Ru(CH3NC(CH3)NCH2)(Me-amd) adsorbed on Al-terminated RuAl(100), Me-amd: N,N'-dimethylacetamidinate | RPBE//rev-vdW-DF2 (remark: the same calculation in rev-vdW-DF2 missed its lab check) | formation energy relative to Ru(s), CH4(g), NH3(g) and H2(g) 10.54 eV
a Si dangling bond (backed by three O) near the interface of SiO2 on Si0.75Ge0.25(001) strained to Si, 3.6 Å into the amorphous SiO2 from interface 2, total charge +1, reaction: Si-H + H on an anion → bare Si + H2 | r2SCAN (remark: one path at one site in one model; the same calculation in HSE06 missed its lab check) | ΔE‡ (forward) 0.65 eV | backward barrier 0.31 eV | reaction energy ΔE_r (E_FS − E_IS) 0.34 eV
pristine ruthenium (0001) substrate, surface Ru atom (bonded to H and 9 Ru; level with the adsorbate-free surface's top heavy atom; one of 2 alike) beside reacted SiHCl3 (split into Cl2Si (on Ru), H (on Ru) and Cl (on Ru)), 0.99 nm⁻² coverage | r2SCAN+rVV10 (remark: other products may be lower) | Ru-H bond distance 1.94 angstrom | lower end of the Ru–Ru bond-length range 2.57 angstrom | upper end of the Ru–Ru bond-length range 2.74 angstrom
wurtzite Al0.75Sc0.25N with Y on 8.33% of the cation sites, (0001) film at -3% biaxial strain, one quasi-random Al32Sc12Y4N48 cell, lowest unconstrained path found for polarization reversal in 48 formula units | r2SCAN+rVV10 (remark: not checked against measurements) | ΔE_sw (switching barrier) 68.7 meV per formula unit